Calculated properties

Calculations on a Cl_F center in rhombohedral Ba1 F6 Rh1 (space group No. 166) (1 in every 18 substituted) with r2SCAN meta-GGA (remark: doubtful: the cells may differ in a second way, such as a distortion that only some of them made, so their differences needn't come from the stated change) yield an electronic density of states near the Fermi level (within about 0.4 eV) of 0.330 states/eV per atom and an electron spin polarization in an energy window around E_F of -74.04 %.
Calculations on a neutral Cu interstitial in La2AuCu2 (space group P4/mbm) (30-atom cell) with r2SCAN+SOC yield an electronic density of states near the Fermi level (within about 0.4 eV) of 0.697 states/eV per atom.
With HSEsol, we obtain for a Sb_Co center in face-centered cubic Co (1 in every 27 substituted) an electronic density of states near the Fermi level (within about 0.4 eV) of 0.414 states/eV per atom, an electron spin polarization in an energy window around E_F of -39.68 %, a net spin magnetic moment per cell of 48.81 Bohr magnetons and a largest local magnetic moment (spin contribution) of 2.009 Bohr magnetons.
Calculations on a neutral V_La center in trigonal Ag2 In3 La3 Rh1 (space group No. 157) (27-atom supercell) with HSE06 hybrid DFT yield an electronic density of states near the Fermi level (within about 0.4 eV) of 0.683 states/eV per atom.
With BEEF-vdW, we obtain for a Re_Pd center in trigonal In3 Pd2 (space group No. 164) (1 in every 12 substituted) (remark: doubtful) an electronic density of states near the Fermi level (within about 0.4 eV) of 0.361 states/eV per atom.
Calculations on Pt2Se3Te (space group P1) with HSE06+D3(BJ) yield an electronic density of states near the Fermi level (within about 0.4 eV) of 0.213 states/eV per atom.
With AM05, we obtain for a Pd_Ag center in hcp Ag (space group No. 194) (1 in every 36 substituted) an electronic density of states near the Fermi level (within about 0.4 eV) of 0.304 states/eV per atom.
With HSE06 hybrid DFT, we obtain for a Ge_As center in hexagonal As3 Sr5 (space group No. 193) (1 in every 12 substituted) an electronic density of states near the Fermi level (within about 0.4 eV) of 0.200 states/eV per atom.
Calculations on monoclinic Co1 Hf2 Si2 (space group No. 12) with SG4 yield an electronic density of states near the Fermi level (within about 0.4 eV) of 0.592 states/eV per atom.
With HISS, we obtain for a Zr_Ti center in hexagonal La3 Sb5 Ti1 (space group No. 193) (1 in every 4 substituted) an electronic density of states near the Fermi level (within about 0.4 eV) of 0.247 states/eV per atom.
With r2SCAN meta-GGA, we obtain for triclinic Mo1 Ta7 (space group No. 2) an electronic density of states near the Fermi level (within about 0.4 eV) of 1.155 states/eV per atom.
Calculations on tetragonal Ba1 Bi1 Ca1 Cu1 O5 (space group No. 99) with r2SCAN meta-GGA (remark: doubtful) yield an electronic density of states near the Fermi level (within about 0.4 eV) of 0.197 states/eV per atom.